Task: estimate the HSE06 on r2SCAN geometries result for an O atom (bonded to 2 In and 1 Zn; 2.68 Å from the defect) at interstitial H (charge -1; as H on metal; nearest metals Zn at 1.6 Å, Zn at 1.7 Å, In at 3.2 Å, In at 3.2 Å and Ga at 3.3 Å) in amorphous InGaZnO4 (remark: such values missed their lab check; a learned potential made the glass; usually not the lowest form at this charge).
Answer: nuclear quadrupole coupling constant C_Q of ¹⁷O 5.17 MHz

Q: What does HSE06 on r2SCAN geometries give for an O atom (bonded to 2 Ga and 1 Zn; 3.15 Å from the defect) at an O vacancy holding one H (charge +1; as H on metal; the missing O was bonded to 1 In, 1 Ga and 1 Zn; nearest metals Zn at 1.8 Å, In at 2.2 Å, Ga at 2.7 Å, Zn at 3.3 Å and Zn at 3.7 Å) in amorphous In-Ga-Zn oxide (In:Ga:Zn = 1:3:2) (remark: such values missed their lab check; a learned potential made the glass)?
A: The nuclear quadrupole coupling constant C_Q of ¹⁷O is 5.75 MHz.

Q: What does LAK on r2SCAN geometries give for an O atom (neighbours Ga at 1.85 Å (which has 4 O), Ga at 1.88 Å (4 O), Zn at 1.93 Å (4 O); 2.44 Å from the defect) at interstitial H (charge -1; as H on metal; nearest metals In at 1.8 Å, Ga at 1.8 Å, In at 3.1 Å, Ga at 3.1 Å and In at 3.4 Å) in amorphous mixed oxide of indium, gallium and zinc in the atomic proportions 3:1:1 (remark: such values missed their lab check; a learned potential made the glass; usually not the lowest form at this charge)?
A: The nuclear quadrupole coupling constant C_Q of ¹⁷O is 4.59 MHz and the quadrupolar asymmetry is 0.01.

Task: estimate the LAK on r2SCAN geometries result for an O atom (neighbours Ga at 1.83 Å (which has 3 O), Ga at 1.90 Å (4 O), Zn at 2.04 Å (4 O); 2.46 Å from the defect) at an O vacancy holding two H (charge 0; as two H on metals; the missing O was bonded to 1 In, 2 Ga and 1 Zn; nearest metals Ga at 1.8 Å, Ga at 2.1 Å, In at 2.1 Å, Zn at 2.6 Å and Zn at 3.6 Å) in amorphous In-Ga-Zn oxide (In:Ga:Zn = 1:2:1) (remark: such values missed their lab check; a learned potential made the glass).
Answer: nuclear quadrupole coupling constant C_Q of ¹⁷O 4.78 MHz and quadrupolar asymmetry 0.44

Q: What does LAK on r2SCAN geometries give for an O atom (bonded to 2 In and 1 Ga; 3.32 Å from the defect) at an O vacancy (charge +2; the missing O was bonded to 3 In and 1 Ga; nearest metals In at 2.1 Å, In at 2.5 Å, In at 2.5 Å, Ga at 2.8 Å and Ga at 3.7 Å) in amorphous In-Ga-Zn oxide (In:Ga:Zn = 3:2:1) (remark: such values missed their lab check; a learned potential made the glass)?
A: The nuclear quadrupole coupling constant C_Q of ¹⁷O is 4.99 MHz.

Task: estimate the r2SCAN result for an O atom (bonded to 4 Zn; 3.42 Å from the defect) at an O vacancy (charge 0; the missing O was bonded to 1 In and 3 Zn; nearest metals Zn at 1.7 Å, Zn at 1.8 Å, Zn at 2.1 Å, In at 2.2 Å and Zn at 2.9 Å) in amorphous In-Zn oxide (In:Zn = 1:5) (remark: such values missed their lab check; a learned potential made the glass; it may ionize in a larger cell; the sign means little, as η is near 1).
Answer: nuclear quadrupole coupling constant C_Q of ¹⁷O 2.78 MHz and quadrupolar asymmetry 0.98

Task: estimate the LAK on r2SCAN geometries result for an O atom (bonded to 4 In at 2.06 to 2.34 Å) in amorphous mixed oxide of indium, gallium and zinc in the atomic proportions 2:2:1 (undefected host, quenched structure no. 4) (remark: such values missed their lab check; a learned potential made the glass).
Answer: nuclear quadrupole coupling constant C_Q of ¹⁷O -2.12 MHz

Task: estimate the r2SCAN result for an O atom (bonded to 3 Ga; 2.94 Å from the defect) at an O vacancy (charge 0; the missing O was bonded to 3 Ga; nearest metals Ga at 1.5 Å, Ga at 1.7 Å, Ga at 2.2 Å, Ga at 3.3 Å and Ga at 3.5 Å) in amorphous Ga2O3 (remark: such values missed their lab check; a learned potential made the glass).
Answer: nuclear quadrupole coupling constant C_Q of ¹⁷O 5.13 MHz and quadrupolar asymmetry 0.40

Q: What does r2SCAN give for an O atom (bonded to 2 In and 1 Zn at 2.06 to 2.14 Å) in amorphous In-Ga-Zn oxide (In:Ga:Zn = 4:2:3) (defect-free, quenched sample 2) (remark: such values missed their lab check; a learned potential made the glass)?
A: The nuclear quadrupole coupling constant C_Q of ¹⁷O is 4.69 MHz and the quadrupolar asymmetry is 0.78.

Task: estimate the LAK on r2SCAN geometries result for an O atom (bonded to 1 In, 1 Ga and 1 Zn at 1.83 to 2.14 Å) in amorphous mixed oxide of indium, gallium and zinc in the atomic proportions 2:1:1 (undefected host, quenched structure no. 5) (remark: such values missed their lab check; a learned potential made the glass).
Answer: nuclear quadrupole coupling constant C_Q of ¹⁷O 6.11 MHz

Q: What does r2SCAN give for an O atom (bonded to 3 In and 1 Zn; 3.32 Å from the defect) at interstitial H (charge -1; as a hydroxyl; nearest metals Ga at 2.4 Å, In at 2.8 Å, In at 3.0 Å, In at 3.1 Å and In at 3.1 Å) in amorphous mixed oxide of indium, gallium and zinc in the atomic proportions 10:1:1 (remark: such values missed their lab check; a learned potential made the glass; metals trap two of the electrons, and in HSE06 such forms are almost never as stable as charge +1; includes a lasting rearrangement of the glass)?
A: The nuclear quadrupole coupling constant C_Q of ¹⁷O is 2.36 MHz and the quadrupolar asymmetry is 0.84.

Task: estimate the LAK on r2SCAN geometries result for an O atom (bonded to 1 In, 1 Ga and 2 Zn; 2.42 Å from the defect) at interstitial H (charge -1; as H on metal; nearest metals Zn at 1.6 Å, Zn at 1.7 Å, Ga at 2.3 Å, Zn at 2.8 Å and In at 3.1 Å) in amorphous mixed oxide of indium, gallium and zinc in the atomic proportions 1:3:6 (remark: such values missed their lab check; a learned potential made the glass; usually not the lowest form at this charge).
Answer: nuclear quadrupole coupling constant C_Q of ¹⁷O -2.41 MHz

Task: estimate the r2SCAN result for an O atom (bonded to 3 In and 1 Ga at 1.86 to 2.23 Å) in amorphous In-Ga-O with In:Ga = 1:1 (undefected host, quenched structure no. 4) (remark: such values missed their lab check; a learned potential made the glass).
Answer: nuclear quadrupole coupling constant C_Q of ¹⁷O 2.13 MHz and quadrupolar asymmetry 0.46

Task: estimate the r2SCAN result for an O atom (bonded to 4 In; 2.89 Å from the defect) at an O vacancy holding two H (charge 0; as two H on metals; the missing O was bonded to 3 In and 1 Zn; nearest metals In at 2.1 Å, In at 2.1 Å, In at 2.1 Å, In at 3.3 Å and In at 3.8 Å) in amorphous mixed oxide of indium, gallium and zinc in the atomic proportions 4:1:1 (remark: such values missed their lab check; a learned potential made the glass; includes a lasting rearrangement of the glass).
Answer: nuclear quadrupole coupling constant C_Q of ¹⁷O 1.82 MHz and quadrupolar asymmetry 0.52

Q: What does r2SCAN with semicore states give for an O atom (bonded to 3 In at 2.12 to 2.16 Å) in amorphous In2O3 (undefected host, quenched structure no. 3) (remark: such values missed their lab check; a learned potential made the glass)?
A: The nuclear quadrupole coupling constant C_Q of ¹⁷O is 2.72 MHz.

Q: What does LAK on r2SCAN geometries give for an O atom (bonded to 1 Ga and 3 Zn; 2.79 Å from the defect) at an O vacancy holding two H (charge +2; as one H on metal and a hydroxyl; the missing O was bonded to 1 In, 1 Ga and 2 Zn; nearest metals In at 2.0 Å, Zn at 2.2 Å, Zn at 2.4 Å, Ga at 2.6 Å and Zn at 3.5 Å) in amorphous mixed oxide of indium, gallium and zinc in the atomic proportions 1:1:2 (remark: such values missed their lab check; a learned potential made the glass; includes a lasting rearrangement of the glass; the sign means little, as η is near 1)?
A: The nuclear quadrupole coupling constant C_Q of ¹⁷O is -3.14 MHz.